Within PBEsol, tetragonal CdZr2Al (P4/mmm) (remark: without LO-TO splitting) is found to have a highest Γ-point phonon frequency of 315 cm-1.
Within MACE-MPA-0 (machine-learned potential), orthorhombic FePt (Amm2) (remark: without LO-TO splitting) is found to have a highest Γ-point phonon frequency of 190 cm-1.
Within EAM (force field), cubic Ag7Al (Fm-3m) (remark: without LO-TO splitting) is found to have a highest Γ-point phonon frequency of 229 cm-1.
rhombohedral MgCdO2 (R3m) was studied in PET-OMat-S (machine-learned potential) (remark: without LO-TO splitting), where its highest Γ-point phonon frequency equals 540 cm-1.